DFT results

MoFe15O24 (P-3m1, trigonal) by r2SCAN+U → density 5.01 g/cm³, energy above competing phases 56 meV/atom
NbMn3Ba4O12 (R-3m, rhombohedral) by r2SCAN → energy of formation -2.8 eV per atom